{"compound": "beta-SiC", "system": "carbon self-interstitial, 3C polytype, charge 0, spin 1, about D2d symmetry, nucleus: Si with 4 C at 1.85 to 1.89 Å, 4.37 Å from the atom with the most spin, mean of 8 alike", "method": "DFT-HSE06", "remark": "the isotropic part lacks core polarization", "²⁹Si HFC A_xx (principal value of smallest magnitude) [MHz]": -6.70, "intermediate-magnitude principal value of the ²⁹Si hyperfine tensor [MHz]": -6.76, "²⁹Si principal hyperfine coupling constant of largest magnitude [MHz]": -8.98}
{"compound": "diamond cubic Si", "space_group": "No. 227", "system": "divacancy (V2), charge -1, spin 1/2, about Cs symmetry, nucleus: Si with 4 Si at 2.35 to 2.37 Å, 8.86 Å from the atom with the most spin, mean of 2 alike", "method": "DFT-HSE06", "remark": "the ground state is unsure; may not be the lowest state of this charge; may be spin-contaminated; not the lowest state that a search found; the isotropic part lacks core polarization", "²⁹Si HFC A_xx (principal value of smallest magnitude) [MHz]": 21.7, "intermediate-magnitude principal value of the ²⁹Si hyperfine tensor [MHz]": 22.5, "²⁹Si principal hyperfine coupling constant of largest magnitude [MHz]": 33.9}
{"compound": "β-Si3N4", "space_group": "No. 176", "system": "silicon-site vacancy, charge 0, spin 1, about Cs symmetry, nucleus: Si with 4 N at 1.73 to 1.74 Å, 4.38 Å from the atom with the most spin, mean of 2 alike", "method": "DFT-HSE06", "remark": "the isotropic part lacks core polarization", "²⁹Si HFC A_xx (principal value of smallest magnitude) [MHz]": -1.71, "intermediate-magnitude principal value of the ²⁹Si hyperfine tensor [MHz]": -1.74, "²⁹Si principal hyperfine coupling constant of largest magnitude [MHz]": -2.89}